Task: estimate the PBEsol+U result for MoSnScO6 in P42nm, no. 102.
Answer: elastic stiffness C11 259 GPa, elastic stiffness C12 178 GPa, elastic stiffness C13 152 GPa, elastic stiffness C33 379 GPa, elastic stiffness C44 95.5 GPa and elastic stiffness C66 189 GPa

Q: What does r2SCAN give for AlMgY3S7 in P63, no. 173?
A: The elastic stiffness C11 is 111 GPa, the elastic stiffness C12 is 30.9 GPa, the elastic stiffness C13 is 40.1 GPa, the elastic stiffness C33 is 109 GPa and the elastic stiffness C44 is 43.0 GPa.

Q: What does r2SCAN give for ZnTlPO4 in P21, no. 4?
A: The elastic stiffness C46 is 2.5 GPa.

Task: estimate the r2SCAN result for CdZnS2 in Cm.
Answer: elastic stiffness C44 30.2 GPa, elastic stiffness C55 26.3 GPa, elastic stiffness C66 17.8 GPa, elastic stiffness C15 3.1 GPa, elastic stiffness C25 7.9 GPa and elastic stiffness C35 -11.7 GPa

Task: estimate the r2SCAN+U and HSE06 result for NbV3O8 in Cm.
Answer: elastic stiffness C11 252 GPa, elastic stiffness C12 112 GPa, elastic stiffness C13 128 GPa, elastic stiffness C22 305 GPa, elastic stiffness C23 101 GPa and elastic stiffness C33 264 GPa

Q: What does r2SCAN give for La2BiO5 in C2?
A: The elastic stiffness C46 is -14.5 GPa.

Q: What does r2SCAN+U and PBEsol+U give for SnCoO3 in R3c, no. 161?
A: The elastic stiffness C11 is 326 GPa, the elastic stiffness C12 is 155 GPa, the elastic stiffness C13 is 130 GPa, the elastic stiffness C33 is 269 GPa, the elastic stiffness C44 is 86.1 GPa and the elastic stiffness C14 is 0.4 GPa.

Q: What does r2SCAN give for MgCdS2 in Pna21?
A: The elastic stiffness C44 is 16.8 GPa, the elastic stiffness C55 is 16.7 GPa and the elastic stiffness C66 is 18.1 GPa.

Task: estimate the r2SCAN+rVV10 and r2SCAN result for GaZn2CuTe4 in I-42m, no. 121.
Answer: elastic stiffness C11 77.7 GPa, elastic stiffness C12 43.7 GPa, elastic stiffness C13 43.7 GPa, elastic stiffness C33 77.7 GPa, elastic stiffness C44 35.8 GPa and elastic stiffness C66 36.1 GPa

Q: What does r2SCAN give for alpha-B2O3 in P3121?
A: The elastic stiffness C11 is 171 GPa, the elastic stiffness C12 is 45.6 GPa, the elastic stiffness C13 is 10.8 GPa, the elastic stiffness C33 is 57.1 GPa, the elastic stiffness C44 is 47.1 GPa and the elastic stiffness C14 is -13.7 GPa.

Q: What does r2SCAN give for Al4MgS7 in Pmn21, no. 31?
A: The elastic stiffness C11 is 71.9 GPa, the elastic stiffness C12 is 12.8 GPa, the elastic stiffness C13 is 12.2 GPa, the elastic stiffness C22 is 64.1 GPa, the elastic stiffness C23 is 0.8 GPa and the elastic stiffness C33 is 60.4 GPa.

Task: estimate the r2SCAN result for Al3YSrO7 in Cmm2, no. 35.
Answer: elastic stiffness C44 34.5 GPa, elastic stiffness C55 54.8 GPa and elastic stiffness C66 62.1 GPa